First-principles data

HSE06@PBE predicts that Ga$_{2}$N$_{3}$Y (space group Cm, #8) (at 7.5 GPa) has a calculated smallest direct gap of 2.735 eV.

GW (G0W0 from PBE) predicts that HfO$_{4}$Ti (space group I-4m2, #119) (at 10 GPa) has a calculated smallest direct gap of 4.470 eV.